r2SCAN+rVV10 run on amorphous SiO2 with 4.1 Si-CH3 per nm², band of the symmetric C-H stretch of CH3 bonded to Si (6 modes per cell), 1.5 nm² supercell (remark: such values missed their lab check in r2SCAN+rVV10; one small patch, and a learned potential made the glass) finished: harmonic band position averaged over modes with intensities as weights = 3038 cm-1, anharmonic wavenumber ν̃_anh (Morse approximation) = 2914 cm-1, harmonic wavenumber ν̃ of the deuterated analogue (D instead of H) = 2186 cm-1
transition-state theory on optB88-vdW//r2SCAN+rVV10 run on amorphous HfO2 film surface with an areal OH density of 6.7/nm², MoO2Cl2 adsorbed on a full inhibitor layer of acetylacetone (enol) (bound by Hacac + OH* → C5H7O2* + H2O; 3.3 per nm²), 1.19 nm² slab cell, gas phase at 10 Pa (remark: not checked against measurements; one patch of a glass that a learned potential made; with estimated vibrations) finished: log₁₀ of the equilibrium fractional surface coverage of the undissociated molecule at 400 °C, reactions excluded = -7.6
LAK run on orthorhombic NiSc3C4 (Immm, no. 71), structure optimized with r2SCAN, axes chosen so that c > b > a finished: ⟨vF⟩ = 4.24 ×10⁵ m/s
r2SCAN on r2SCAN+rVV10 geometries run on unsupported (010) thin film of β-phase (C2/m) Ga2O3 with a thickness of 10 cation layers, both surfaces with 2 × (2 F in place of one O) per 69 Å² cell each, indexed to a 12.2 Å × 3.0 Å × 5.8 Å cell (remark: not checked against measurements) finished: γ_surf (mean of both faces, relative to the crystal and free HF and H2O at 0 K) = 0.64 J m-2, energy relative to the bulk β (C2/m) phase and free HF and H2O at 0 K = 138.3 meV per cation, surface reaction energy for HF on the bare film, per O swapped for 2 F with H2O eliminated (negative if downhill) = -1.913 eV, unsigned vacuum potential jump ΔV_vac between opposite faces = 0.51 eV
DFT-r2SCAN run on tetragonal Nb4N3 (I4/mmm, no. 139), vacancy-mediated migration of Cu, substituting for Nb, as a complex with a vacant Nb site finished: QTAIM charge of Cu in the ground-state configuration = -0.03 e, magnetic moment of Cu in the lowest-energy state = 0.0 μ_B, ΔV_rel (ground state) = -4.0 Å³, shortest Cu–N interatomic distance in the most stable configuration = 2.36 Å, shortest Cu–Nb interatomic distance in the most stable configuration = 2.67 Å
harmonic transition-state theory on optB88-vdW//rev-vdW-DF2 run on reaction Ti(C6H6)* → Ti(cyclo[CCHCHCHCHCH])* + H* on Si-terminated C49-TiSi2(021) (axes a < c < b) (remark: the same calculation in rev-vdW-DF2 missed its lab check on barriers) finished: decadic logarithm of the forward rate coefficient in s⁻¹ at 200 °C = -7.8, decadic logarithm of the forward rate coefficient in s⁻¹ at 300 °C = -4.2, decadic logarithm of the forward rate coefficient in s⁻¹ at 400 °C = -1.7, 300 °C reverse rate constant per site at unit coverages, log10(k/s⁻¹) = -0.9
CCSD(T)//ωB97X-D3(BJ) run on electron ionization of gaseous ReCl with loss of a neutral chlorine atom to leave Re⁺ + 2e⁻ (remark: not checked against measurements; includes a large, rough spin-orbit shift; a ground state's spin is unsure) finished: thermochemical reaction threshold ΔE(0 K) = 10.89 eV
DD-RSH-CAM run on γ-indium(II) selenide (R3m, no. 160), substitutional C on the Se site, substitutional site 3a, coordination number 3 with In ligands, mean bond length at the site 2.65 Å finished: ZPL energy for electron capture by the 0 charge state = 1.09 eV, lattice relaxation energy for electron capture by the 0 charge state = 0.12 eV, vertical emission energy for radiative electron capture by the 0 state = 0.97 eV, spectral width of the emission at T = 300 K (e⁻ capture, initial q = 0) = 0.18 eV
r2SCAN+rVV10 run on P42/nmc-phase HfO2 whose cation sites are 6.25% Al and whose O sites are 1.56% vacant, the vacancies compensating the dopant, polar-phase (001) in-plane lattice, ε∥ = -1%, this phase in its lowest-energy epitaxial orientation, single quasirandom Hf30Al2O63 supercell (remark: the tetragonal cell is distorted, and is tetragonal only on average) finished: cell volume normalised by the number of cation sites = 32.51 Å³, mean in-plane stress (tensile positive) = -4.7 GPa
DFT-r2SCAN run on Cl-Ge(100)(2×1) with one Ge-Cl bond on each dimer atom, recoil ejection of Cl from the surface, Cl recoil perpendicular to and away from the surface, outermost site, 1 Cl–Ge surface bond, cell area 1.28 nm², 0 K (remark: this method missed its lab check on differences between elements' cohesive energies) finished: frozen-geometry removal energy E_rem of neutral Cl = 3.52 eV
r2SCAN on HSE06 geometries run on HfZrO4 (Pc), Cu on Hf's site, polar orthorhombic phase, Hf and Zr in alternate (001) planes, charge +1, spin 2, about C1 symmetry, nucleus: O with 1 Cu at 1.95 Å, 1 Hf at 2.13 Å and 2 Zr at 2.15 to 2.28 Å, 1.95 Å from the atom with the most spin (remark: this charge is never the stable one; a lower, rearranged state exists) finished: CQ(¹⁷O) = -3.53 MHz, spin-up minus spin-down electron count in the atom's Voronoi cell = 0.208 electrons
r2SCAN ΔSCF on HSE06 geometries run on amorphous SiO2 on amorphous InGaZnO4, O atom (bonded to 1 H at 1.01 Å, 1 Ga at 1.97 Å and 2 In at 2.17 to 2.42 Å; bonded to the added H; 4.1 Å into the amorphous InGaZnO4 from the interface) at Sn on Ga's site with added H (charge +2; 3.1 Å into the amorphous InGaZnO4 from the interface) in a stack (remark: atoms' shifts narrowly missed their lab check; one small model of the interface) finished: EB − ⟨EB⟩ for O 1s (average taken inside the amorphous InGaZnO4 without the defect) = 2.23 eV
ωB97M-V/SMD//B3LYP-D4 with 12 explicit outer waters run on aqueous [Cu(C2H8N2)2]⁺, tetrahedral, singlet, ligand bound by 4 amine N; ligand, in any protonation state: ethylenediamine finished: total outer-water charge (IAO) = 0.00 e
CCSD(T)//ωB97X-D3(BJ) run on gaseous BH3(thf), name: trihydrido(tetrahydrofuran)boron (remark: not checked against measurements) finished: ionization energy without geometry relaxation = 10.39 eV, adiabatic ionisation potential (AIP) = 8.69 eV
r2SCAN-D4/SMD//B3LYP-D4 run on reaction of aqueous HF with GeH(SiH3)F-H (a cluster model of SiGe) that breaks the Ge-H bond, extra explicit waters: 3, etchant: 1 M, mechanism: associative (remark: this method missed its lab check; in ωB97M-V/SMD it lies below a neighboring minimum, so is no barrier from that side) finished: Gibbs free energy of the first transition state (Ge-F bond formation and 2 H transfers) relative to the separated reactants at 25 °C = 27.1 kJ/mol
DFT-PBEsol run on 4H-carborundum, substitutional Y on the C site, 4H polytype, Y displaced from the quasi-cubic C site into a vacancy-interstitial-like configuration, q = +3 (remark: from a small supercell, whose images affect the defect strongly; sensitive to a small gap between the defect's levels) finished: stretching constant k(Y–Si) for the nearest Si among atoms neighboring Y or its starting site = 14.1 eV/Å², k_stretch(Y–Si) for the 2nd nearest Si neighbouring Y or its starting site = 16.2 eV/Å², Y–C stretching force constant for the 2 nearest C atoms among the neighbors of Y and of its initial site = 5.6 eV/Å², radial force constant for the 3rd to 4th shortest Y–Si contacts (counting Si atoms neighbouring Y or its unrelaxed site) = 5.3 eV/Å²
DFT-r2SCAN run on ceria (ceric oxide), substitutional W on the Ce site (remark: this charge state isn't settled) finished: Bader charge of the W atom in charge state +3 = 3.09 e
r2SCAN+rVV10//rev-vdW-DF2 run on NH3-covered Si-terminated NbSi2(10-12), 1.53 nm² surface supercell (remark: not checked against measurements; the surface itself rearranges) finished: average binding energy per adsorbate at 2.6 per nm², with negative meaning bound = -0.81 eV, average binding energy per adsorbate at 3.9 per nm², with negative meaning bound = -0.73 eV
r2SCAN-D4//PBE0-D3(BJ) run on the gas-phase reaction Hf(N(CH3)2)3Cp → Hf(N(CH3)2)2(CH3N)Cp + CH3 (remark: not checked against measurements) finished: enthalpy change for the reaction at 298 K = 290.7 kJ/mol
r2SCAN ΔSCF on r2SCAN+rVV10 geometries run on Si(100)-(2×1) with the dangling bond of every dimer atom saturated by one Cl, C atom (in C2H5; bonded to 3 H and C) of reacted AlEt3 (split into C4H10AlCl (with Cl from the slab, with no bond to the surface) and C2H5 (on Si)), surface coverage 0.85 nm⁻² (remark: not checked against measurements; other products may be lower) finished: C 1s binding energy shift relative to C bonded to 3 H and C in gas-phase AlEt3 = -0.85 eV, initial-state part of the C 1s shift (relative to C bonded to 3 H and C in gaseous AlEt3) = 0.83 eV, final-state (screening) part of the C 1s shift (relative to C bonded to 3 H and C in gaseous AlEt3) = -1.68 eV
harmonic transition-state theory on optB88-vdW//rev-vdW-DF2 run on reaction TaCl* → Ta* + Cl* on N-terminated ε-TaN(10-11) (remark: the same calculation in rev-vdW-DF2 missed its lab check on barriers) finished: decadic logarithm of the forward rate coefficient in s⁻¹ at 200 °C = 4.6, decadic logarithm of the forward rate coefficient in s⁻¹ at 300 °C = 5.9, decadic logarithm of the forward rate coefficient in s⁻¹ at 400 °C = 6.9, 300 °C reverse rate constant per site at unit coverages, log10(k/s⁻¹) = 10.5
r2SCAN+rVV10 run on clean Mo(110), surface Mo atom (bonded to H and 10 Mo; level with the adsorbate-free surface's top heavy atom; one of 3 alike) beside adsorbed atomic H, surface coverage 0.89 nm⁻² finished: bonded Mo–H distance = 2.03 Å, shortest Mo–Mo bond length = 2.66 Å, Mo-Mo bond length (max) = 3.14 Å
PBEsol ΔSCF on r2SCAN+rVV10 geometries run on bare (110) face of RuAl, surface Al atom (bonded to 6 Ru and 3 Al, and to F of the adsorbate; 0.1 Å above the adsorbate-free surface's top heavy atom) beside adsorbed atomic F, surface coverage 1.00 nm⁻² (remark: its lab check passed, but had no case like this) finished: Al 2p3/2 binding energy shift relative to the substrate peak = 0.67 eV
r2SCAN+rVV10//rev-vdW-DF2 run on adsorbed SiCl2 on the silicon-terminated (210) surface of TiSi (indexed with b < c < a) (remark: the same calculation in rev-vdW-DF2 missed its lab check) finished: E_ads (negative if bound) = -2.62 eV, formation energy relative to HCl(g), SiH4(g) and H2(g) = -2.54 eV
RPBE//rev-vdW-DF2 run on the reaction SiH2F2* → SiH2F* + F* on Si-terminated tetragonal WSi2(112) (remark: not checked against measurements) finished: energy of reaction with all species adsorbed separately = -0.97 eV
HSE06-D3(BJ)//r2SCAN+rVV10 run on otherwise uncovered (10-10) surface of GaN, reaction Ga(CH3)2* + H* → GaCH3* + CH4(g) (elimination from an adsorbed fragment; the group's CH3 leaves with the other site's H) at two bonded surface atoms (Ga-H and N-Ga(CH3)2), surface cell area 1.32 nm² (remark: not checked against measurements) finished: reaction energy including product desorption = 0.89 eV, ΔE(ads. products), pre-desorption reaction energy = 0.58 eV, E_des of the gaseous product = 0.31 eV
ωB97M-V/SMD//B3LYP-D4 run on the aqueous cleavage of the Si-O bond of Si(CH3)(OH)2-OSi(OH)3 (a cluster model of a low-k organosilicate) by F⁻, 3 further explicit waters, etchant at 1 mol/L, associative path (remark: this method missed its lab check) finished: activation free energy at 25 °C (largest rise from the reactants or any earlier minimum) = 59.8 kJ/mol, per-bond log10 TST rate (rate in s⁻¹) for 1 M etchant at T = 25 °C = 2.3, dilute-limit log k at 25 °C (k = second-order Eyring rate constant per bond in M⁻¹ s⁻¹) = 2.3
rev-vdW-DF2 run on IrH(PF3)4 adsorbed on Si-terminated IrSi(011) (axes b < a < c) precovered with 5.1 Cl per nm², 1.57 nm² surface supercell (remark: this method missed its lab check on clean surfaces; it binds differently on the clean surface) finished: shift in adsorption energy vs. the clean surface (positive if weaker) = 0.56 eV
DFT-r2SCAN run on amorphous In-Zn oxide (In:Zn = 1:3), O atom (bonded to 3 Zn at 1.88 to 1.96 Å), defect-free, quenched sample 1 (remark: such values missed their lab check; a learned potential made the glass; the sign means little, as η is near 1) finished: ¹⁷O quadrupole coupling constant (C_Q) = -3.78 MHz, quadrupole asymmetry parameter η = 0.97
DFT-HSE06 run on three-coordinated Si defect (2 × Si, 1 × O neighbors) near the interface of Si(001) with Al2O3, 0.6 Å into the Si from interface 2, the lower (001) face of Si against Al2O3, total charge +1, reaction: Si-H + H in a bond of the channel → bare Si + H2 (remark: one path at one site in one model; this method missed its lab check) finished: forward energy barrier = 1.00 eV, energy of the transition state relative to the final state = 0.86 eV, energy difference between final and initial states, E_f − Ei = 0.14 eV
DFT-r2SCAN run on Hf0.5Zr0.5O2 in the polar orthorhombic Pca2_1 structure with La replacing 6.25% and Ga replacing 6.25% of the cations, charge-balanced by vacancies on 3.12% of the O sites, zero stress, single Hf14Zr14La2Ga2O62 SQS cell, homogeneous polarization switching with polar and spacer layers interchanged (remark: not checked against measurements) finished: polarization switching barrier = 25.7 meV per formula unit, energy of the polarization-reversed state with respect to the starting state, for a fixed dopant arrangement = 6.2 meV per formula unit, Ps along c (ΔP/2) = 41.7 μC/cm²
r2SCAN ΔSCF run on a-HfO2 and a-SiO2 between two TiN(001) electrodes (+1.7 O/nm²), O atom (bonded to 1 Si at 1.65 Å and 2 Hf at 2.12 to 2.35 Å; bonded to the added Si; 4.4 Å into the amorphous HfO2 from the electrode's outer plane) at Si on Hf's site (3.4 Å into the amorphous HfO2 from the electrode's outer plane) in a stack (remark: atoms' shifts narrowly missed their lab check; one small model of the interface; includes a wider rearrangement of the stack) finished: ΔEB(O 1s) relative to the same atom in the defect-free system = 1.09 eV